Calculated properties

| Compound | Space group | System | Functional | Remark | Result |
|---|---|---|---|---|---|
| clean Ru(0001) surface | - | reaction HfCpCl3 → Hf(C5H5)Cl2* + Cl* (HfCpCl3 = trichloro(cyclopentadienyl)hafnium) at a full inhibitor layer of bis(dimethylamino)dimethylsilane (bound by SiMe2(NMe2)2 → SiC6H17N2* + ½ H2; 1.9 per nm²), less one molecule per cell,, supercell area of 1.57 nm² | rev-vdW-DF2//r2SCAN+rVV10 | not checked against measurements | transition-state level, with the zero of energy at the separated reactants -1.79 eV; activation barrier from the adsorbed state 0.19 eV; TS energy on the inhibited surface relative to that on the uninhibited surface, each at its best site 0.59 eV; E(adsorbed products) − E(separated reactants) -2.07 eV |
| hexagonal La2O3 | P-3m1 | interstitial H next to interstitial O, charge 0, spin 1/2, about Cs symmetry, nucleus: O with 4 La at 2.35 to 2.50 Å, 2.7 Å from the atom with the most spin | DD-PBE0 on HSE06 geometries | this charge is never the stable one | ¹⁷O isotropic hyperfine coupling constant -2.33 MHz; A_dip(¹⁷O) (A∥ = A_iso + 2A_dip) -2.90 MHz; electric quadrupole interaction constant eQV_zz/h of O-17 -1.00 MHz; Voronoi atomic spin population ρ 0.015 electrons |
| interstitial O in amorphous In-Ga-Zn oxide (In:Ga:Zn = 2:1:2) | - | charge -2, as an oxide ion, with O bonded to Zn at 1.89 Å, Ga at 1.94 Å, In at 2.15 Å, Ga at 2.35 Å | r2SCAN | a learned potential made the glass | highest local vibrational mode frequency of the defect (harmonic, frozen host) 583 1/cm; Bader charge of that O -1.31 e |
| GaSb (gallium antimonide) | F-43m | intrinsic SF on (111), stretched by 3% perpendicular to the plane, with the work term for that constant stress included | r2SCAN | not checked against measurements | fault energy per unit area 39.2 mJ/m² |
| CdTe (cadmium telluride) | F-43m | [110] tensile deformation with full transverse and shear relaxation | r2SCAN | - | transverse strain ε⊥ orthogonal to [001] and the load under an applied tensile strain of 1% 0.0 %; transverse strain ε⊥ orthogonal to [001] and the load under an applied tensile strain of 2.5% 0.0 %; transverse strain ε⊥ orthogonal to [001] and the load under an applied tensile strain of 5% 0.0 %; transverse strain ε⊥ orthogonal to [001] and the load under an applied tensile strain of 7.5% 0.2 %; transverse strain ε⊥ orthogonal to [001] and the load under an applied tensile strain of 10% 0.4 %; transverse strain ε⊥ orthogonal to [001] and the load under an applied tensile strain of 12.5% 0.7 % |
| InGaZnO₄ (IGZO) | P2/m | F on the O site adjacent to Li on the Zn site, ordered cation arrangement, most stable geometry at each charge q | DD-r2SCAN | not checked against measurements | lowest eigenvalue of the elastic dipole tensor in charge state 0 (positive for lattice expansion) -3.8 eV; middle principal value of the elastic dipole tensor Pij at q = 0 (positive = expands the crystal) -0.6 eV; elastic dipole tensor, max. principal value (q = 0, > 0 for expansion) -0.5 eV |
| amorphous In-Zn mixed oxide with a molar In-to-Zn ratio of 1:5 | - | O atom (bonded to 1 In and 3 Zn at 2.00 to 2.18 Å), pristine, quenched model 1 | r2SCAN | such values missed their lab check; a learned potential made the glass | ¹⁷O NMR quadrupolar coupling parameter C_Q 5.83 MHz; electric-field-gradient (EFG) asymmetry η 0.44 |
| reactant complex of the gas-phase protolysis Pt(acac)2 + HCOOH → Pt(HCOO)(acac) + Hacac | - | singlet; Hacac: acetylacetone (enol), acac: acetylacetonate | PBE0-D3(BJ)//ωB97X-D3(BJ) | not checked against measurements | relative enthalpy at 298 K (vs. separated reactants) -38.0 kJ mol⁻¹ |
| 5-layer stack of MoS2 in AbA BcB CbC BaB AcA stacking | - | anion positions in capital letters, lowest atomic plane first | optB86b-vdW | not checked against measurements | fixed lattice constant (a = a_monolayer) 3.161 angstrom; layer-layer binding energy per vdW interface 25.26 meV Å⁻²; change in electrostatic potential from the bottom vacuum to the top vacuum -178.1 mV; vertical electric polarisation P_2D (upwards taken as positive) -1.577 pC/m |
| dipolar dissociation (DD) channel e⁻ + InOBr → O⁻ + [InBr]⁺ + e⁻ (gas phase) | - | - | PBE0-D3(BJ)//ωB97X-D3(BJ) | not checked against measurements | thermochemical onset at 0 K 9.89 eV |
| charge-compensated Gd/Sc co-doped polar orthorhombic ZrO₂ (Pca2_1) with Gd on 3.12% and Sc on 3.12% of cation sites and vacancies on 1.56% of O sites | - | fully relaxed at zero stress, one Zr₃₀GdScO₆₃ special quasirandom structure, uniform switching path that exchanges the polar and spacer layers | PBEsol | not checked against measurements | ferroelectric switching barrier 35.6 meV per formula unit; energy of the switched state relative to the initial state, with the dopant sites unchanged 19.2 meV per formula unit; spontaneous polarization Ps (half the switched charge along c) 49.0 μC/cm2 |
| a free-standing (010) film of 6 cation layers cut from monoclinic (P21/c) Hf0.5Zr0.5O2 | - | Hf and Zr in alternate planes, at +3% biaxial strain, bare | one-shot HSE06 on r2SCAN+rVV10 orbitals and geometries | this method missed its lab check; the k-mesh can miss a band edge | IP (bulk VBM, higher-vacuum-level side) 8.95 eV; ionisation energy from the bulk band edge (face with the lower vacuum level) 8.87 eV |
| bare W(110) | - | reaction HfCp2Me2 → Hf(C5H5)2Me* + Me* (HfCp2Me2 = bis(cyclopentadienyl)dimethylhafnium) at a full inhibitor layer of butanal (bound by butanal → C4H7O* + ½ H2; 4.0 per nm²), less one molecule per cell,, 1.48 nm² cell, gas at 10 Pa | transition-state theory on optB88-vdW//r2SCAN+rVV10 | not checked against measurements; a higher saddle may lie on the way; from a constrained structure, not a true saddle; other bonds change too; the inhibitors move aside, over an unknown barrier; the top may be a constrained point on the way into the layer; with estimated vibrations | Arrhenius activation energy at 250 °C, relative to the adsorbed state 0.56 eV; decadic logarithm of the rate coefficient in s⁻¹ for reaction out of the adsorbed state at 250 °C 6.7; log10(k_rev/s⁻¹) at 250 °C 0.6; log10 γ (γ = reaction probability per collision) at 250 °C -2.8 |
| the aqueous equilibrium [Al(H2O)6]³⁺ + C2H3O2⁻ ⇌ [Al(C2H3O2)(H2O)5]²⁺ + H2O | - | ligand, in any protonation state: acetate | ωB97M-V/SMD//B3LYP-D4 with 12 explicit outer waters | this method missed its lab check; the method's mean absolute error on like measurements is 1.8 log units | log₁₀ K_bind (25 °C) 3.9; standard free energy of reaction (ΔG°_r, 25 °C) -22.1 kJ mol⁻¹ |
| amorphous Si3N4 with 4.3 NH2 and 4.3 NH per nm² | - | reaction C5H7O2* + H2 → Hacac + H* at a full inhibitor layer of acetylacetone (enol) (bound by Hacac + NH2* → C5H7O2* + NH3; 3.4 per nm²), 1.16 nm² cell | r2SCAN+rVV10 | its edge-sharing tetrahedra may be unusually reactive; one patch of a glass that a learned potential made; the slab has a lower form | length of the new H-Si bond in the product 1.49 angstrom |
| reaction Rh(acac)3(g) + AlCl3(g) + 12 H2(g) → RhAl(s) + 15/2 C2H4(g) + 3 HCl(g) + 6 H2O(g) | - | acac: acetylacetonate | ωB97M(2) with measured sublimation enthalpies and rev-vdW-DF2's formation energy of the solid | the same calculation in ωB97M-V missed its lab check | ΔrH(298 K) 1.59 eV |
| hydroxylated monoclinic HfO2(-111), with 2.3 terminal OH and 2.3 bridging OH per nm² | - | band of the antisymmetric C-H stretch of CH3 bonded to Si (6 modes per cell) at the reacting site after the step O-H* + SiMe3Cl → O-SiMe3* + HCl, 1.3 nm² cell | r2SCAN+rVV10 | the product may have lower forms | ⟨d⟩ of the stretching bonds 1.096 angstrom; Cartesian spring constant between the bonded atoms along the internuclear axis 29.7 eV/Å² |
| the aqueous equilibrium [Sn(HO2)(OH)3(H2O)2] ⇌ [Sn(HO2)(OH)4(H2O)]⁻ + H⁺ | - | ligand, in any protonation state: peroxide | PBE0-D3(BJ)/SMD//B3LYP-D4 with 12 explicit outer waters | the same calculation in ωB97M-V/SMD missed its lab check; the method's mean absolute error on like measurements is 2.2 log units | pKa value at 25 °C 3.6 |
| neutral Cu atom interacting with a neutral Lu atom in vacuum | - | lowest electronic state found, unrestricted calculation | scalar-relativistic CCSD(T) | unlike r2SCAN's | N↑ − N↓ at 1.8 Å separation 0.00 |
| Σ83 (119)[1-10] symmetric tilt grain boundary in fluorite NiSi2 | - | - | r2SCAN | not checked against measurements | grain-boundary energy γGB 0.9 J m-2; ΔV/A 0.32 angstrom |
| GaAs (gallium(III) arsenide) | - | Na on the Ga site, q = -2, defect density 1×10²⁰ cm⁻³, without phonon-carrier scattering | r2SCAN + T-matrix and Boltzmann transport | this method missed its lab check on dopants that give free carriers; the defect's scattering is probably a little low | mean defect scattering rate of 0.5 THz phonons 0.20 ns⁻¹; mean defect scattering rate of 1 THz phonons 6.2 ns⁻¹; mean defect scattering rate of 1.5 THz phonons 220 ns⁻¹; mean defect scattering rate of 2 THz phonons 110 ns⁻¹; mean defect scattering rate of 3 THz phonons 62 ns⁻¹; mean defect scattering rate of 4 THz phonons 18 ns⁻¹ |
| gas-phase ion-pair formation e⁻ + GeF4(OMe2) → GeF3(OMe2)⁺ + F⁻ + e⁻ | - | - | ωB97M-V//ωB97X-D3(BJ) | not checked against measurements | thermochemical onset at 0 K 8.89 eV |
| gaseous SeOF⁻ | - | singlet, anion of: fluorooxoselenium | B2GP-PLYP-D3(BJ)//ωB97X-D3(BJ) | - | S–T gap E_triplet − E_singlet (without ZPVE) 0.26 eV |
| gaseous Nb(OEt)4 | - | name: tetraethoxoniobium | binary-encounter-Bethe (BEB) theory on Hartree-Fock orbitals with an ωB97M-V threshold | not checked against measurements; Hartree-Fock's electronic state may differ from DFT's | kiz (Maxwellian, Te = 2 eV) 8.4e-16 m³/s; kiz (Maxwellian, Te = 3 eV) 5.3e-15 m³/s; kiz (Maxwellian, Te = 5 eV) 3.3e-14 m³/s; kiz (Maxwellian, Te = 10 eV) 1.9e-13 m³/s |
| amorphous mixed oxide of indium, gallium and zinc in the atomic proportions 4:2:3 | - | O atom (bonded to 3 In and 1 Zn; 3.04 Å from the defect) at interstitial H (charge +1; as a hydroxyl; nearest metals Zn at 2.5 Å, In at 2.6 Å, In at 2.9 Å, In at 3.1 Å and Ga at 3.2 Å) | r2SCAN | not checked against measurements; a learned potential made the glass; without the cell's charged background, about 0.2 eV higher per unit of positive charge; with the core hole its sign may differ | initial-state ΔBE(O 1s) vs. the O mean in the defect-free film 0.76 eV; initial-state contribution to the O 1s binding energy shift, referenced to the same atom with no defect present 0.43 eV |
| H_i near the o-Hf₀.₅Zr₀.₅O₂(100)/a-SiO₂ interface | - | 2.7 Å inside a-SiO₂ from interface 2, coordinated by 1 O (q = +1) or by 1 Si and 1 Zr (q = -1) | TASK | one site in one model; its depth differs with its charge; the same calculation in HSE06 missed its lab check | spacing of the (q/q−1) and (q+1/q) charge transition levels, U_eff = ε(q/q−1) − ε(q+1/q), at q = 0 -3.83 eV |
| single Cu adatom at a close-packed step on Cu(100) with 50% Sb in the edge row, at every other site | - | - | RPBE | the same calculation in r2SCAN+rVV10 missed its lab check on metal adatoms; the adatom is metastable, as it's lower once it enters or rearranges the surface; the added element's arrangement is assumed | adsorption energy at the base of the step, with respect to an isolated atom (negative means binding) -2.685 eV |
| cubic diamond (carbon) | - | Ni at a substitutional site, charge state +1, 1 unpaired electron, free-carrier scattering neglected, defect concentration 1 × 10²⁰ cm⁻³ | r2SCAN + T-matrix and Boltzmann transport | this method missed its lab check on dopants that give free carriers; leaves out scattering by the defect's spin or reorientation; rough, as its spin state depends on the k-points; rough, as a distortion around the defect is nearly unstable | mean defect scattering rate of 4 THz phonons 64 ns⁻¹; mean defect scattering rate of 6 THz phonons 34 ns⁻¹; mean defect scattering rate of 8 THz phonons 270 ns⁻¹; mean defect scattering rate of 12 THz phonons 190 ns⁻¹; mean defect scattering rate of 16 THz phonons 160 ns⁻¹; mean defect scattering rate of 24 THz phonons 120 ns⁻¹ |
| GaP (gallium(III) phosphide) | P6₃mc | I2 stacking fault on (0001) | PBEsol on r2SCAN geometries | - | fault-induced potential step ΔV (electron potential energy), crossing towards the cation face 0.009 eV |
| 4H-silicon carbide | P6₃mc | O on the C site, 4H stacking, hexagonal C position, uncharged defect, O relaxed off-centre, N_def = 1·10²⁰ cm⁻³ | HSE06 (partly with r2SCAN force constants) + T-matrix and Boltzmann transport | the same calculation in r2SCAN missed its lab check; from a small supercell, whose images affect the defect strongly | mean defect scattering rate of 2 THz phonons 1.6 ns⁻¹; mean defect scattering rate of 3 THz phonons 18 ns⁻¹; mean defect scattering rate of 4 THz phonons 250 ns⁻¹; mean defect scattering rate of 6 THz phonons 130 ns⁻¹; mean defect scattering rate of 8 THz phonons 110 ns⁻¹; mean defect scattering rate of 12 THz phonons 110 ns⁻¹ |
| Si(110) with adsorbed H covering the rest of the surface | - | band of the Si-H stretch of SiH2 bonded to Cl and Ge (2 modes per cell) at the reacting site before the step SiH2Cl* → SiH* + HCl(g) (at two bonded surface atoms (Ge-SiH2Cl and Ge-H)), simulation cell of 1.3 nm² | r2SCAN+rVV10 | not checked against measurements; this method's intensities are noisy on Si and Ge, and weak ones by twofold or more | infrared intensity I⊥ (per cell, field perpendicular to the surface plane) 4.4 km/mol |
| gas-phase dissociative electron attachment e⁻ + Ni(CO)3(PMe3) → Ni(CO)3⁻ + PMe3 | - | - | r2SCAN-D4//ωB97X-D3(BJ) | not checked against measurements; the double hybrid and the other functionals disagree | thermochemical onset at 0 K 0.18 eV |